{"compound": "HfNb3Al2C2 (hafnium niobium aluminum carbide)", "space_group": "No. 156", "system": "neutral vacant aluminum site (next to 6 Al and 6 Nb), 32 atoms per supercell", "method": "r²SCAN", "average nearest-neighbor outward relaxation at the defect site [Å]": -0.017, "largest atomic shift in the host crystal [Å]": 0.078}
{"compound": "dinickel boride", "space_group": "No. 140", "system": "neutral vacant nickel site, 24 atoms per supercell", "method": "PBEsol", "average nearest-neighbor outward relaxation at the defect site [Å]": -0.030, "largest atomic shift in the host crystal [Å]": 0.129}
{"compound": "GaSb", "space_group": "I-4m2", "system": "neutral Sb-on-Ga antisite, 32-atom cell", "method": "r²SCAN", "average nearest-neighbor outward relaxation at the defect site [Å]": 0.118, "largest atomic shift in the host crystal [Å]": 0.330}
{"compound": "Ta3NbS7Se", "space_group": "P3m1", "system": "neutral S vacancy (site 7 of 7), 36-atom cell", "method": "PBE+D3(BJ)", "average nearest-neighbor outward relaxation at the defect site [Å]": 0.213, "largest atomic shift in the host crystal [Å]": 0.493}
{"compound": "NiAs-type PtSb", "space_group": "P63/mmc", "system": "neutral Pt vacancy, 32-atom cell", "method": "PBE", "average nearest-neighbor outward relaxation at the defect site [Å]": -0.051, "largest atomic shift in the host crystal [Å]": 0.200}
{"compound": "ordered AlP0.8As0.2", "space_group": "No. 8", "system": "neutral phosphorus antisite on the aluminum site (next to 2 As and 2 P), 30 atoms per supercell", "method": "r²SCAN", "average nearest-neighbor outward relaxation at the defect site [Å]": 0.057, "largest atomic shift in the host crystal [Å]": 0.099}
{"compound": "Zn3Cd3S4Se2", "space_group": "No. 156", "system": "neutral sulfur antisite on the selenium site (next to 1 Cd and 3 Zn), 36 atoms per supercell", "method": "PBE", "average nearest-neighbor outward relaxation at the defect site [Å]": -0.089, "largest atomic shift in the host crystal [Å]": 0.099}
{"compound": "ZrTaC2 (zirconium tantalum carbide)", "space_group": "No. 166", "system": "neutral vacant carbon site, 28 atoms per supercell", "method": "PBE", "average nearest-neighbor outward relaxation at the defect site [Å]": 0.088, "largest atomic shift in the host crystal [Å]": 0.111}
{"compound": "Li2Si (lithium silicide)", "space_group": "No. 166", "system": "neutral vacant lithium site (11-fold site), 24 atoms per supercell", "method": "r²SCAN", "average nearest-neighbor outward relaxation at the defect site [Å]": -0.074, "largest atomic shift in the host crystal [Å]": 0.344}
{"compound": "Na2Ag2Cl3Br", "space_group": "No. 25", "system": "neutral sodium antisite on the silver site (next to 6 Cl), +2.4% biaxial strain in the (001) plane of the ordered structure, 32-atom supercell", "method": "PBE", "average nearest-neighbor outward relaxation at the defect site [Å]": 0.022, "largest atomic shift in the host crystal [Å]": 0.076}
{"compound": "ZrGeTe4", "space_group": "No. 36", "system": "neutral vacant zirconium site, 36 atoms per supercell", "method": "r²SCAN", "average nearest-neighbor outward relaxation at the defect site [Å]": -0.009, "largest atomic shift in the host crystal [Å]": 0.340}
{"compound": "intermetallic AuSn4", "space_group": "No. 15", "system": "neutral vacant gold site, 30 atoms per supercell", "method": "r²SCAN", "average nearest-neighbor outward relaxation at the defect site [Å]": -0.179, "largest atomic shift in the host crystal [Å]": 0.272}
{"compound": "intermetallic TiMo", "space_group": "No. 65", "system": "neutral vacant molybdenum site, 32 atoms per supercell", "method": "r²SCAN", "average nearest-neighbor outward relaxation at the defect site [Å]": -0.018, "largest atomic shift in the host crystal [Å]": 0.163}
{"compound": "Ge2Si", "space_group": "No. 156", "system": "neutral vacant silicon site (site 4 of 4), 36 atoms per supercell", "method": "PBEsol", "average nearest-neighbor outward relaxation at the defect site [Å]": -0.535, "largest atomic shift in the host crystal [Å]": 1.914}
{"compound": "InBSbAs", "space_group": "No. 156", "system": "neutral arsenic antisite on the antimony site, 36 atoms per supercell", "method": "PBE", "average nearest-neighbor outward relaxation at the defect site [Å]": -0.134, "largest atomic shift in the host crystal [Å]": 0.134}
{"compound": "TiSi3C4", "space_group": "R3m", "system": "neutral C vacancy (site 1 of 4), 32-atom cell", "method": "PBEsol", "average nearest-neighbor outward relaxation at the defect site [Å]": -0.031, "largest atomic shift in the host crystal [Å]": 0.184}
{"compound": "Li2CuO2", "space_group": "Immm", "system": "neutral Cu vacancy, 25-atom cell", "method": "PBEsol", "average nearest-neighbor outward relaxation at the defect site [Å]": 0.174, "largest atomic shift in the host crystal [Å]": 0.367}
{"compound": "ordered Ga0.5Al0.5P", "space_group": "No. 160", "system": "neutral gallium antisite on the phosphorus site (next to 1 Al and 3 Ga), 28 atoms per supercell", "method": "PBE", "average nearest-neighbor outward relaxation at the defect site [Å]": 0.091, "largest atomic shift in the host crystal [Å]": 0.141}
{"compound": "SnInPBr", "space_group": "No. 160", "system": "neutral vacant phosphorus site, 28 atoms per supercell", "method": "PBEsol", "average nearest-neighbor outward relaxation at the defect site [Å]": -0.148, "largest atomic shift in the host crystal [Å]": 0.563}
{"compound": "HfSiC2", "space_group": "No. 160", "system": "neutral carbon antisite on the silicon site, 28 atoms per supercell", "method": "PBEsol", "average nearest-neighbor outward relaxation at the defect site [Å]": -0.265, "largest atomic shift in the host crystal [Å]": 0.277}
{"compound": "zinc blende mercuric selenide", "space_group": "No. 216", "system": "neutral vacant selenium site, 32 atoms per supercell", "method": "PBEsol", "average nearest-neighbor outward relaxation at the defect site [Å]": -0.077, "largest atomic shift in the host crystal [Å]": 0.831}
{"compound": "orthorhombic yttrium orthoaluminate", "system": "neutral aluminum antisite on the yttrium site, 40 atoms per supercell", "method": "r²SCAN", "average nearest-neighbor outward relaxation at the defect site [Å]": -0.091, "largest atomic shift in the host crystal [Å]": 0.478}
{"compound": "Mo4S3Se4Te", "space_group": "P3m1", "system": "neutral Mo vacancy (site 2 of 4), 48-atom cell", "method": "PBE+D3(BJ)", "average nearest-neighbor outward relaxation at the defect site [Å]": -0.034, "largest atomic shift in the host crystal [Å]": 0.117}
{"compound": "zinc-blende ZnS", "space_group": "F-43m", "system": "neutral S vacancy, 32-atom cell", "method": "PBEsol", "average nearest-neighbor outward relaxation at the defect site [Å]": -0.329, "largest atomic shift in the host crystal [Å]": 0.329}
{"compound": "CdMgSSe", "space_group": "No. 156", "system": "neutral sulfur antisite on the selenium site, 36 atoms per supercell", "method": "r²SCAN", "average nearest-neighbor outward relaxation at the defect site [Å]": -0.086, "largest atomic shift in the host crystal [Å]": 0.117}
{"compound": "Ta2Nb3N5", "space_group": "P-6m2", "system": "neutral Nb vacancy (site 1 of 2), 40-atom cell", "method": "PBEsol", "average nearest-neighbor outward relaxation at the defect site [Å]": 0.077, "largest atomic shift in the host crystal [Å]": 0.155}
{"compound": "Si2CGe", "space_group": "No. 156", "system": "neutral vacant germanium site (site 2 of 3), 36 atoms per supercell", "method": "PBEsol", "average nearest-neighbor outward relaxation at the defect site [Å]": -0.563, "largest atomic shift in the host crystal [Å]": 1.628}
{"compound": "AlBSb2", "space_group": "No. 160", "system": "neutral boron antisite on the aluminum site, 28 atoms per supercell", "method": "r²SCAN", "average nearest-neighbor outward relaxation at the defect site [Å]": -0.255, "largest atomic shift in the host crystal [Å]": 0.282}
{"compound": "Hf2Zr2N3 (hafnium zirconium nitride)", "space_group": "No. 160", "system": "neutral vacant hafnium site (3-fold site), -0.8% biaxial strain in the (0001) plane of the ordered structure, 28-atom supercell", "method": "PBE", "average nearest-neighbor outward relaxation at the defect site [Å]": 0.045, "largest atomic shift in the host crystal [Å]": 0.105}
{"compound": "Ga2AlP3 (gallium aluminum phosphide)", "space_group": "No. 156", "system": "neutral phosphorus antisite on the gallium site (site 2 of 2), 24 atoms per supercell", "method": "LDA", "average nearest-neighbor outward relaxation at the defect site [Å]": -0.024, "largest atomic shift in the host crystal [Å]": 0.133}
{"compound": "ordered HgS0.5Se0.5", "space_group": "No. 156", "system": "neutral vacant selenium site, biaxial ε∥ = -0.75% on (0001), 36 atoms/cell", "method": "PBE", "average nearest-neighbor outward relaxation at the defect site [Å]": 0.523, "largest atomic shift in the host crystal [Å]": 0.556}
{"compound": "Pb3SSeTe", "space_group": "No. 156", "system": "neutral vacant lead site (next to 3 S and 3 Se), 24 atoms per supercell", "method": "PBE", "average nearest-neighbor outward relaxation at the defect site [Å]": 0.168, "largest atomic shift in the host crystal [Å]": 0.292}